Calculated properties

Compound & Case & Method & Remark & Mean formation energy per adsorbate (0.8 per nm², against CH4(g) and H2(g)) [eV] & Mean formation energy per adsorbate (1.7 per nm², against CH4(g) and H2(g)) [eV] & Mean formation energy per adsorbate (2.5 per nm², against CH4(g) and H2(g)) [eV] & Mean formation energy per adsorbate (3.3 per nm², against CH4(g) and H2(g)) [eV] & Mean formation energy per adsorbate (4.1 per nm², against CH4(g) and H2(g)) [eV] & Mean formation energy per adsorbate (5.0 per nm², against CH4(g) and H2(g)) [eV] \\
\hline
an adlayer of CH3CH(CH2)CH3 on Al-terminated Ni2Al3(10-11) & 1.21 nm² cell & rev-vdW-DF2 & not checked against measurements & 1.55 & 1.53 & 1.57 & 1.59 & 1.68 & 2.01 \\